- HfZr<sub>2</sub>S<sub>3</sub>Se<sub>3</sub> (space group Cm, monoclinic): r2SCAN+D3(BJ) (remark: doubtful) electron band mass 0.62 mₑ
- CdB<sub>2</sub>O<sub>4</sub> (space group Cccm, orthorhombic): r2SCAN electron band mass 0.51 mₑ
- ScBi3Al2O9 (space group C2/m): HSE06 (remark: doubtful) electron band mass 0.28 mₑ
- ordered Ba<sub>0.5</sub>Sr<sub>0.5</sub>TlI<sub>3</sub> (space group R3, rhombohedral): mBEEF electron band mass 1.33 mₑ
- C<sub>4</sub>H<sub>4</sub>TlI<sub>3</sub>N<sub>2</sub> (space group P-1, triclinic), -1.5% uniaxial strain along [010]: HSE06+D3(BJ) (remark: doubtful) electron band mass 1.63 mₑ
- Mg<sub>3</sub>LuAl<sub>2</sub>N<sub>3</sub>O<sub>3</sub> (space group C2/m, monoclinic): PBEsol electron band mass 0.27 mₑ
- LuCuO<sub>3</sub> (lutetium copper oxide) (space group Pbcm, orthorhombic): r2SCAN electron band mass 2.86 mₑ
- AuSb<sub>3</sub>O<sub>6</sub> (space group P2/m, monoclinic), at 10 GPa: TASK (remark: doubtful) electron band mass 1.46 mₑ
- Ga<sub>4</sub>Sb<sub>3</sub>PS<sub>4</sub> (space group Cm, monoclinic): r2SCAN electron band mass 0.37 mₑ
- C<sub>6</sub>H<sub>6</sub>N<sub>2</sub>O<sub>4</sub>S (space group Cc, monoclinic), at 4.5 GPa: r2SCAN+D3(BJ) (remark: doubtful) electron band mass 4.09 mₑ
- Ga<sub>2</sub>Al<sub>2</sub>B<sub>3</sub>N<sub>7</sub> (space group Imm2, orthorhombic): r2SCAN+rVV10 electron band mass 0.60 mₑ
- AgPbSeF (space group P4/nmm, tetragonal), +1% biaxial strain in the (001) plane: r2SCAN (remark: doubtful: two programs disagree under PBEsol) electron band mass 0.76 mₑ
- NaCaIrH<sub>6</sub> (sodium calcium iridium hydride) (space group P4/nmm, tetragonal): PBEsol electron band mass 0.52 mₑ
- Ca<sub>3</sub>Al<sub>3</sub>Si<sub>2</sub>TaO<sub>14</sub> (space group P321, trigonal): r2SCAN-L (remark: doubtful) electron band mass 2.43 mₑ
- LaClAt<sub>2</sub> (space group R3m, rhombohedral): N12-SX electron band mass 0.68 mₑ
- InAlPAs (space group P3m1), -1.5% uniaxial strain along [1-100]: HSE06 (remark: doubtful) electron band mass 0.13 mₑ
- C<sub>12</sub>H<sub>12</sub>N<sub>2</sub>Te<sub>2</sub> (space group P-1, triclinic), at 6 GPa: r2SCAN+D3(BJ)-ATM (remark: doubtful: the cell isn't fully relaxed) electron band mass 0.74 mₑ
- C<sub>4</sub>Br<sub>4</sub>S<sub>3</sub> (space group P-1, triclinic), on the lattice of C4Cl4S3: HISS+SOC electron band mass 1.46 mₑ
- AuNCO (space group Cmcm, orthorhombic): LDA electron band mass 1.46 mₑ
- C<sub>5</sub>H<sub>5</sub>FIN (space group P2<sub>1</sub>/m, monoclinic): LDA (remark: doubtful) electron band mass 2.41 mₑ
- C<sub>26</sub>H<sub>18</sub>N<sub>4</sub>Ni (space group Cmc2<sub>1</sub>, orthorhombic), at 1.5 GPa: TM electron band mass 2.14 mₑ
- CdInGaGeN4 (space group I-4), -2% uniaxial strain along [100]: PBEsol electron band mass 0.09 mₑ
- Cu4I3Cl (space group P-43m), -1.5% biaxial strain in the (001) plane, other dimensions held: r2SCAN electron band mass 0.22 mₑ
- brannerite-type ZnV<sub>2</sub>O<sub>6</sub> (space group C2/m, monoclinic), +3% biaxial strain in the (010) plane, other dimensions held: PBEsol electron band mass 1.79 mₑ